DFT results

| Compound | System | Functional | Remark | EA [eV] |
|---|---|---|---|---|
| tin platinum sulfide (Sn2PtS6) | two-dimensional crystal | MS0 | - | 4.6 |
| VCl3 | sheet | r2SCAN+rVV10 | - | 6.1 |
| GaB3N2P2 | two-dimensional crystal, uniaxially strained in-plane by +2%, normal to a shortest lattice vector | DFT (LDA) | doubtful | 3.8 |
| hafnium zirconium titanium selenide (HfZrTi2Se8) | two-dimensional crystal, uniaxially strained in-plane by +0.5%, normal to a shortest lattice vector | N12-SX | - | 5.0 |